Calculated properties

Task: estimate the r2SCAN result for the heazlewoodite-type Ni3Se2(10-10) surface (6.9 Å film).
Answer: density of electronic states g(E) within roughly 0.2 eV on either side of the Fermi level 0.743 states/eV per atom

Task: estimate the r2SCAN result for a neutral Sn-on-Ge antisite (site 2 of 2) in SnGe5N8 (I-4) (28-atom cell, from the pure elements).
Answer: E_f 0.51 eV

Task: estimate the r2SCAN result for the point defect Ti_Al (next to 6 Al and 8 Ru) in Ru2Al3 (I4/mmm, #139) (1 in 15) (remark: doubtful: it includes the strain energy of another functional's geometry).
Answer: substitutional energy -0.45 eV

Task: estimate the G0W0+BSE result for Li10CuAgO8 (C2/m, #12).
Answer: median of the energy distribution of optical transitions 7.375 eV

Task: estimate the r2SCAN+rVV10 result for a free-standing 2D crystal of TlAu3O6 (C2/m, #12) (2 layers).
Answer: ionization potential (IP) 6.88 eV

Q: What does r2SCAN+D3(BJ) give for C substituting for S (site 4 of 5) in 15R-ZnS (R3m) (5% C)?
A: The calculated largest Eg near the Fermi energy is 2.535 eV and the calculated electronic gap between occupied and empty levels is 0.000 eV.
When undoped ZnS (phase not stated) is measured, the band gap is 3.54 eV (298 K).

Task: estimate the r2SCAN result for VIrRhCo (P2/m, #10).
Answer: Debye temperature derived from elastic moduli 526.9 K

Task: estimate the r2SCAN result for the point defect In_Si (site 2 of 7) in ordered Ge3.5Si3.5C (P1, #1) (1 in 14).
Answer: cell length a 3.723 angstrom, unit-cell edge length b 6.543 angstrom, lattice parameter c 12.48 angstrom, average distance from the impurity site to its closest neighbour 2.232 angstrom and change in cell volume per atom 1.849 %

Task: estimate the r2SCAN+SOC result for the point defect Zn_Sn in Rh3Sn (Pm-3m, #221) (1 in 8) (remark: doubtful).
Answer: substitutional energy 0.69 eV

Q: What does r2SCANh+SOC give for Sc2TlInSe4 (P2/m, #10)?
A: The cell volume per atom is 25.8 Å^3/atom.

Task: estimate the PBEsol result for AgRh3Ni5 (Fmm2, #42).
Answer: heat of formation 0.15 eV per atom

Q: What does HSE06 give for a (100) film of Ti2Pt2In (about 7 Å thick (on the ordered crystal's own axes), with Pd for the outermost Pt)?
A: The workfunction is 3.87 eV.

Q: What does r2SCAN give for FePd6In (P4/mmm, #123)?
A: The cell length a is 3.942 angstrom and the lattice parameter c is 7.814 angstrom.

Task: estimate the PBEsol result for the point defect V_Pd^× in Fe4RhPd4 (I4/mmm, #139) (27-atom cell, from the pure elements).
Answer: E_f 1.93 eV

Q: What does PBEsol give for Hf2CrN3 (Immm)?
A: The lowest zone-center optical phonon frequency (negative if imaginary) is 135.2 cm^-1.

Q: What does HSE06 give for the point defect Hf_Ca (15-fold site) in Ca3Cu8Ga3 (P-1, #2) (1 in 6)?
A: The substitutional energy is -0.06 eV.